interfacial diffusion of Ge along the Ti-terminated Cu(111)–TiN(111) coincidence boundary, coincidence-site match of 4:3 surface cells, θ = 30°, TiN strain -2.4%, -2.4%; RPBE (remark: the same calculation in r2SCAN missed its lab check; an idealized interface); solute segregation energy from the preferred site in bulk copper (negative for binding) -0.51 eV